With GGA-PBEsol, we obtain for cubic Ti6IrAg (No. 200) a formation energy per atom of -0.30 eV per atom.
When YN (fcc, Fm-3m) is measured, the formation enthalpy is -71.5 kcal/mol, or -1.55 eV/atom (298 K). With WC, we obtain for hexagonal YN (yttrium nitride) (No. 194) a formation energy per atom of -1.97 eV per atom.
Experiment gives GeSe (Pnma) a formation enthalpy of -50.3 kJ/mol (298.15 K, fluorine combustion calorimetry). With DFT-LDA, we obtain for GeSe (P63/mmc) (remark: doubtful: it includes the strain energy of another functional's geometry) a formation energy per atom of -0.14 eV per atom.
With MACE-MPA-0 (machine-learned potential), we obtain for Sc2Y2AlN5 (R3m) a formation energy per atom of -1.61 eV per atom.
Calculations on hexagonal Hf2ZrMoN4 (No. 187) (P-6m2-ordered, unlike-pair fraction 14%) with GGA-PBE (remark: doubtful: it includes the strain energy of another functional's geometry) yield a formation energy per atom of -1.19 eV per atom.
With vdW-DF2, we obtain for orthorhombic Ba2LaCo3O7 (No. 47) a formation energy per atom of -2.39 eV per atom.
With TPSS, we obtain for hexagonal HfTiO2 (No. 174) (remark: doubtful: it includes the strain energy of another functional's geometry) a formation energy per atom of -2.67 eV per atom.
With GGA-PBE, we obtain for rhombohedral InAlO3 (No. 155) a formation energy per atom of -2.20 eV per atom.
With GGA-PBEsol, we obtain for trigonal BeZnSe2 (No. 156) a formation energy per atom of -0.69 eV per atom.
Calculations on trigonal TiCrSb2 (No. 164) with PW91 (remark: doubtful) yield a formation energy per atom of -0.20 eV per atom.
Calculations on monoclinic CaGeV2O8 (No. 15) with PBE+U yield a formation energy per atom of -2.53 eV per atom.
With SCAN, we obtain for FeNbS2Te2 (P-6m2) (remark: doubtful: it includes the strain energy of another functional's geometry) a formation energy per atom of -0.30 eV per atom.